Calculated properties

When a neutral Ru-on-Si antisite (site 1 of 2) in RuCoNi2Si8 in I4/mmm (24-atom cell) is calculated with DFT-PBEsol (remark: doubtful: it relaxed to a cell whose proportions differ from the given one's by over 8%), the DOS near EF (about ±0.4 eV) is 0.316 states/eV per atom. When a neutral Mg vacancy (next to 1 Ga, 10 Mg and 1 Sn) in Mg14GaSn in P-6m2 (32-atom cell) is calculated with DFT-HSE06, the DOS near EF (about ±0.4 eV) is 0.370 states/eV per atom. When oxygen-site nitrogen in La5Si3O in P63/mcm (1-in-4 replacement) is calculated with DFT-HSE06, the DOS near EF (about ±0.4 eV) is 0.361 states/eV per atom. We ran DFT-PBEsol on copper-site phosphorus in Ca2CuO3 in Immm (1-in-5 replacement) and found that its DOS near EF (about ±0.4 eV) is 0.126 states/eV per atom. We ran vdW-DF on molybdenum-site rhenium in VMoC in P3m1 (16.7% Re doping) and found that its DOS near EF (about ±0.4 eV) is 0.506 states/eV per atom. We ran DFT-PBEsol on TiRhCu in Cmcm and found that its DOS near EF (about ±0.4 eV) is 0.727 states/eV per atom. When a neutral Ga-on-Zr antisite (9-fold site) in Zr2Cu2Ga3 in P21/m (28-atom cell) is calculated with optB88-vdW, the DOS near EF (about ±0.4 eV) is 0.412 states/eV per atom. We ran HISS on Sc4AgZnGa2 in R-3m and found that its DOS near EF (about ±0.4 eV) is 0.445 states/eV per atom. We ran DFT (LDA) on titanium-site tungsten in Ti4Cu3O12 in Im-3 (1-in-8 replacement) and found that its DOS near EF (about ±0.4 eV) is 0.346 states/eV per atom. When nitrogen-site phosphorus (site 3 of 5) in InGa5N5Sb in P3m1 (1-in-15 replacement) is calculated with DFT-HSE06, the DOS near EF (about ±0.4 eV) is 0.101 states/eV per atom. When titanium-site rhodium in rock-salt TiC (1-in-16 replacement) is calculated with MS-PBEl, the DOS near EF (about ±0.4 eV) is 0.219 states/eV per atom. We ran r2SCAN+D3(BJ)-ATM on selenium-site tellurium (site 1 of 2) in Y8C3NSe4 in R-3m (1-in-8 replacement) and found that its DOS near EF (about ±0.4 eV) is 0.172 states/eV per atom. When silicon-site arsenic (site 5 of 8) in GeSi8C in Imm2 (1-in-40 replacement) is calculated with DFT-HSE06, the DOS near EF (about ±0.4 eV) is 0.108 states/eV per atom. We ran DFT-r2SCAN on a neutral O interstitial in VW2CN2 in P3m1 (24-atom cell) and found that its DOS near EF (about ±0.4 eV) is 0.339 states/eV per atom. When platinum-site zinc (site 1 of 4) in CoPt4Ni3Si8 in Pm (1-in-8 replacement) is calculated with DFT-PBEsol, the DOS near EF (about ±0.4 eV) is 0.277 states/eV per atom. When magnesium-site zinc in Mg2Rh5B2Ge in P4/mbm (25% Zn doping) is calculated with DFT-HSE06, the DOS near EF (about ±0.4 eV) is 0.146 states/eV per atom.